First-principles data

| crystal | symmetry | system | functional | remark | surface energy σ [J m⁻²] |
|---|---|---|---|---|---|
| YCo2Si2 | I4/mmm | (100) surface, 3.8 Å film | PBEsol | - | 2.32 |
| (10-10) hexagonal Pd2 Sb1 Zr1 surface | P6_3/mmc | 11.5 Å thick | HSE03 | doubtful: it includes the strain energy of another functional's geometry | 1.54 |
| (11-20) hexagonal Cu2 Sn1 Sr1 surface | P6_3/mmc | 8.8 Å thick | LDA | doubtful: it includes the strain energy of another functional's geometry | 1.03 |
| (101) tetragonal Ag1 Ca5 Pd4 surface | P4/mmm | 10.3 Å thick | r2SCAN+SOC | doubtful: it includes the strain energy of another functional's geometry | 1.17 |
| (100) orthorhombic Cd1 O2 Zn1 surface | Pna2_1 | 5.9 Å thick | HSE06 | - | 0.78 |
| Ta4W4Mo3 | C2/m | (100) surface, 14.3 Å film | HISS | doubtful: it includes the strain energy of another functional's geometry | 3.65 |
| (010) orthorhombic Ag1 Au4 Pt1 surface | Cmc2_1 | 14.8 Å thick | PBEsol | doubtful: this method may have relaxed the cell to another structure than the given one | 1.23 |
| (001) tetragonal Ag1 Al8 surface | I4/mmm | 8.0 Å thick | TM | doubtful: it includes the strain energy of another functional's geometry | 1.34 |
| (110) tetragonal Cu1 Fe1 Pd2 surface | P4/mmm | 7.7 Å thick | PBEsol | - | 1.97 |
| (101) tetragonal Mg1 N2 Ta1 surface | I4_1/amd | 11.5 Å thick | HSE06 | doubtful: it includes the strain energy of another functional's geometry | 2.46 |
| (100) tetragonal As2 Pd1 Zr1 surface | P4/nmm | 3.9 Å thick | HSE06 | doubtful: it includes the strain energy of another functional's geometry | 1.06 |
| (010) monoclinic Pb4 S3 Se1 surface | P2_1/m | 10.5 Å thick | HSE06 | - | 0.36 |
| HfS | I41md | (110) surface, 8.3 Å film | HSE06 | doubtful: it includes the strain energy of another functional's geometry | 1.77 |
| (100) tetragonal Au1 Hf1 N1 surface | I4/mmm | 5.8 Å thick | MACE-MPA-0 (machine-learned potential) | - | 1.40 |
| Zr3Pt3ZnAl2 | Amm2 | (010) surface, 18.3 Å film | HSE06 | doubtful: it includes the strain energy of another functional's geometry | 2.20 |
| (001) cubic Eu1 Ge1 Pt1 surface | P2_13 | 6.5 Å thick | r2SCAN | - | 1.18 |